DFT results

crystal, case, method, remark, ΔG at 25 °C from the lower to the upper of the two points defining the ωB97M-V barrier [kJ mol⁻¹]
the aqueous cleavage of the Si-O bond of Si(CH3)3-OSiH3 (a cluster model of a low-k organosilicate) by acetic acid, "3 further explicit waters, etchant at 1 mol/L, associative path", B3LYP-D4/C-PCM, this method missed its lab check, 122.6